DFT results

gas-phase dissociation YCl2(NHtBu)⁺ (rearranged) → YCl2⁺ + NHtBu | ωB97M-V//ωB97X-D3(BJ) (remark: not checked against measurements) | D(0 K) 2.69 eV
Ga interstitial near the amorphous Al2O3/amorphous InGaZn4O7 interface, 4.7 Å into the amorphous Al2O3 from interface 1, bonded to 5 O at charge +3, bonded to 1 Al + 2 O at charge +1, Fermi level at the VBM of amorphous InGaZn4O7, against α-Ga | HISS (remark: one site in one model; a hybrid's energy for a metal is a doubtful reference; not checked against measurements) | formation energy (q = +1) -2.06 eV
one Cu adatom at the A step of Ag(111), the step with a square microfacet | transition-state theory on r²SCAN+rVV10 (remark: this method missed its lab check on barriers; only a scale, as the barrier is under 3 kT) | terrace diffusion hop rate per path at 100 °C 1.5e+11 s⁻¹ | terrace diffusion hop rate per path at 250 °C 3.2e+11 s⁻¹ | terrace diffusion hop rate per path at 400 °C 4.8e+11 s⁻¹
Ge(111), with one H on each top Ge atom, band of the umbrella of CH3 bonded to Si (3 modes per cell) at the reacting site after the step Ge-H* + SiMe3(NMe2) → Ge-SiMe3* + HNMe2, 1.2 nm² cell | r²SCAN+rVV10 (remark: the product may have lower forms) | lowest harmonic frequency in the band 1257 cm^-1 | highest harmonic normal-mode frequency within the band 1269 cm^-1
W replacing Ga, with added H, close to the interface of the a-SiO2/a-InGaZnO4 heterostructure, model no. 2, 1.8 Å into the amorphous InGaZnO4 from interface 1 | HISS (remark: one site in one model; includes a wider rearrangement of the stack; an unsure charge correction; the passivant doesn't stay bonded at the defect; not checked against measurements) | reaction energy of passivation with H2 as the atomic reservoir, EF at midgap of amorphous InGaZnO4 (negative if exothermic) -1.62 eV
Sc at the coincidence interface of Cu(111) with Al-terminated α-Al2O3(0001), most stable interstitial site, one solute atom per 0.72 nm², matched at 13:4 surface cells, rotated by 13.9°, Al2O3 strained by -4.2% and -4.2% | r2SCAN meta-GGA (remark: not checked against measurements; an idealized interface, with no sites tried inside the Al2O3; the cell's two interfaces act on each other across the thin layer) | segregation energy relative to a substitutional site in bulk Cu (negative = favorable segregation) -1.65 eV
Ta4N5 (I4/m, no. 87), point defect Sb_Ta | RPBE on r²SCAN geometries (remark: not checked against measurements) | Sb impurity formation energy, referenced to bulk Sb and bulk Ta 6.47 eV
(001)-oriented polar orthorhombic Hf0.5Zr0.5O2 (space group Pca2_1) between short-circuited oxygen-terminated RuO2(100) electrodes, 8 cation planes thick, ordered alloy, rutile RuO2 strained to fit the film, abrupt single-domain model, polarization counted from cubic fluorite, with 1/2 O removed and 1/2 F added for each outermost cation at its top interface, at the top electrode | spin-polarized r²SCAN+rVV10 on geometries relaxed without spin (remark: the same calculation in r2SCAN+rVV10 missed its lab check; an electrode reconstructed; sensitive to spin; includes any change in the interface's bonding) | ferroelectric modulation of the electron barrier height (polarisation away from minus towards the electrode) 0.98 eV
(101) surface of α-cristobalite SiO2 with a single-silanol density of 4.9 nm⁻², C atom (in C8H23N4Ta; bonded to 3 H and N; one of 7 alike) of the adsorbed product of the step O-Ta(NMe2)4* + H → O-Ta(NMe2)3(NMeCH2)* + H2 (earlier: Ta(NMe2)5 binds at O-H and loses NMe2 as HNMe2), coverage 0.61 per nm² | r²SCAN ΔSCF on r²SCAN+rVV10 geometries (remark: not checked against measurements; the product may have lower forms) | core-level C 1s binding-energy shift relative to C bonded to 3 H and N in gaseous Ta(NMe2)5 0.30 eV | initial-state part of the C 1s shift (relative to C bonded to 3 H and N in gaseous Ta(NMe2)5) 0.83 eV | final-state (screening) part of the C 1s shift (relative to C bonded to 3 H and N in gaseous Ta(NMe2)5) -0.53 eV
4H-SiC (P63mc), Be on Si's site next to Be on Si's site, 4H polytype, charge -1, spin 1/2, on the hexagonal site of Si and the hexagonal site of Si, about C1 symmetry, nucleus: C with 4 Si at 1.88 to 1.93 Å, 2.96 Å from the atom with the most spin | DD-PBE0 on HSE06 geometries | ¹³C isotropic hyperfine parameter a_iso 11.1 MHz | anisotropic ¹³C HFC A_aniso (A∥ = A_iso + 2A_aniso) 7.15 MHz | integrated spin magnetization in the atom's Voronoi volume 0.065 electrons
amorphous In-Ga-O with In:Ga = 1:5, Ga atom (neighbours O at 1.78, 1.83 and 1.90 Å; nearest metal Ga at 3.19 Å; 1.88 Å from the defect) at an O vacancy (charge +1; the missing O was bonded to 3 Ga; nearest metals Ga at 1.9 Å, Ga at 2.0 Å, Ga at 2.4 Å, Ga at 2.9 Å and In at 3.7 Å) | r2SCAN meta-GGA (remark: a learned potential made the glass; this form is never the stable one in HSE06) | s-projected atomic spin population (PAW sphere) 0.034 electrons | p-projected spin density integrated over the atomic PAW sphere 0.053 electrons | local d spin magnetization in the PAW sphere 0.013 electrons
amorphous In-Zn-O with In:Zn = 1:5, O atom (neighbours Zn at 1.89 Å (which has 3 O), Zn at 1.94 Å (3 O), Zn at 1.99 Å (4 O), In at 2.23 Å (6 O); 3.45 Å from the defect) at an O vacancy (charge +2; the missing O was bonded to 4 Zn; nearest metals Zn at 2.1 Å, Zn at 2.5 Å, Zn at 2.6 Å, Zn at 2.7 Å and Zn at 3.7 Å), 1 eV broadening, energy scale calibrated to ZnO's measured peak | r²SCAN with half a core hole (remark: not checked against measurements; a learned potential made the glass; includes a lasting rearrangement of the glass) | X-ray absorption cross-section σ at O K-edge peak 1 of 3 0.96 Mb | oxygen K-edge photoabsorption cross section at peak 2 of 3 1.16 Mb | O K-edge absorption cross section at the 3rd of 3 peaks 0.71 Mb